Within ωB97X-D3(BJ), gaseous H2S2⁺ (doublet, cation of: disulfane) is found to have a Hirshfeld partial charge of each SH moiety of 0.50 e and a Hirshfeld N_α − N_β for each SH group of 0.50.
gaseous HSCH2CH2SH (name: 1,2-ethanedithiol) was studied in ωB97X-D3(BJ), where its Hirshfeld partial charge of each SH moiety equals -0.01 e and its Hirshfeld partial charge of each CH2 moiety equals 0.01 e.
gaseous H2S2 (name: disulfane) was studied in ωB97X-D3(BJ), where its Hirshfeld partial charge of each SH moiety equals 0.00 e.